First-principles data

formula & space group & system & functional & result \\
\hline
YRh$_2$Ir & R-3m & 193Ir Mössbauer spectrum & DFT (r2SCAN) & average isomer shift relative to Ir metal 0.84 mm/s \\
MoMnRh$_{14}$ & P4/mmm & - & DFT (r2SCAN) & Bader volume averaged over Mo sites 12.3 Å3; Bader volume averaged over Mn sites 9.8 Å3; Bader volume averaged over Rh sites 14.2 Å3 \\
Mg$_5$Ti$_{13}$O$_{30}$ & Cm & - & r2SCAN+U & density-of-states mass of conduction electrons 4.8 mₑ; effective density of states at the conduction band edge at 300 K 2.7e+20 cm^-3; energy separation to the next conduction band of the same spin 0.04 eV; E$_{CBM}$(opposite spin) − E$_{CBM}$ 0.04 eV; hole effective mass m$_p$* 14 mₑ; density of states effective mass of holes 6.3 mₑ \\
YPt$_6$Al & P4/mmm & - & DFT (r2SCAN) & 4d orbital population per Y atom (occupied states) 2.2; E$_F$-referenced center of mass of the occupied Y 4d partial DOS -3.36 eV; 5d orbital population per Pt atom (occupied states) 9.0; E$_F$-referenced center of mass of the occupied Pt 5d partial DOS -3.32 eV; 3p orbital population per Al atom (occupied states) 2.1; E$_F$-referenced center of mass of the occupied Al 3p partial DOS -5.03 eV \\
Mg3IrGa3Ge2 & P-62m & 193Ir Mössbauer spectrum & DFT (r2SCAN) & Ir Mössbauer shift δ (w.r.t. Ir metal) 0.45 mm/s \\
RbInPaCl$_6$ & P-31c & - & r2SCAN+rVV10 & energy separation to the next valence band of the same spin 0.00 eV; E$_{VBM}$ − E$_{VBM}$(opposite spin) 1.66 eV \\
Rb$_4$Mg$_3$VF$_{12}$ & Im-3m & - & r2SCAN+U & 4p orbital population per Rb atom (occupied states) 6.0; occupied Rb 4p band centre relative to the VBM -10.87 eV; 3d orbital population per V atom (occupied states) 3.4; occupied V 3d band centre relative to the VBM -0.72 eV; 2p orbital population per F atom (occupied states) 5.8; occupied F 2p band centre relative to the VBM -5.61 eV \\
Mn$_3$CrO$_6$ & R-3 & - & r2SCAN+U & VBM offset between the two spin channels 1.57 eV; conduction band edge splitting ΔE$_c$ between spin channels 1.87 eV \\